Computed values

With RPBE//r²SCAN+rVV10, we obtain for the reaction SiHCl3(g) → SiCl3* + H* (dissociative adsorption) at the two atoms of the upper terrace's last dimer (bare Si and bare Si) on H-covered Si(001)-(2×1) with rebonded SB step edges, apart from the reacting sites (A = 4.73 nm² per surface cell) (remark: r2SCAN+rVV10 missed its lab check on barriers) a surface reaction barrier from the adsorbed reactant, E_act of 0.30 eV, a transition-state energy relative to the separated reactants of 0.55 eV, a reverse barrier of 2.21 eV and an overall barrier height, largest energy difference between any state and a later, higher one of 0.55 eV.
Calculations on the reaction MoOCl4 → MoOCl3* + Cl* at a full inhibitor layer of pyridine (bound by pyridine → C5H4N* + ½ H2; 4.5 per nm²) on bare (100) face of TiN (A = 1.78 nm² per cell) with r²SCAN+rVV10 (remark: not checked against measurements; its electronic state is in doubt; the adsorbed precursor is ionized, so this holds only at about one per cell) yield an ETS − EIS, with the adsorbed state as initial state (IS) of 0.87 eV.
With HSE06-D3(BJ)//r²SCAN+rVV10 with a ωB97M-V cluster correction, we obtain for the etch step (*O)3Si(OH) + HF(g) → (*O)2SiF(OH) + *OH (HF breaking the Si-O back bond, with a neighbouring group of the surface as the proton's relay) on a-SiO₂ (1.4 free OH nm⁻²) (Si site with initial Si-O bond lengths of 1.62, 1.63, 1.65 and 1.66 Å, cleavage of the 1.63 Å bond, 1.45 nm² surface cell) (remark: r2SCAN+rVV10 missed its lab check on barriers; one patch of a glass that a learned potential made; one site of one small amorphous model; other bonds change too; the surface is metastable, as it has a lower form) an E(TS) − E(adsorbed reactants) of 1.45 eV, a transition-state energy relative to the separated reactants of 1.09 eV and a reverse barrier of 2.45 eV.
With ωB97M-V//r²SCAN+rVV10 with a CCSD(T) cluster correction, we obtain for the reaction PHC(CH3)3* → PH2* + CH2C(CH3)2(g) (β-hydride elimination; the group's β H atom goes to the P atom that bore the alkyl) at the two atoms of one dimer (Ge-PHC(CH3)3 and Ge-H) on otherwise H-covered Si(001)-2×1, with its top layer of Ge (2.36 nm² cell) (remark: not checked against measurements; a lower path may exist) an activation barrier of 3.08 eV and a reverse barrier height with respect to the products in their adsorbed state of 2.11 eV.